First-principles data

V3Re in P4/mmm; DFT-r2SCAN; density of states within about 0.2 eV of the Fermi level: 0.833 states/eV per atom; mean Fermi velocity: 4.817 10⁵ m/s